{"compound": "Ti4AuAg", "space_group": "No. 123", "method": "GGA-PBEsol", "bulk modulus [GPa]": 136}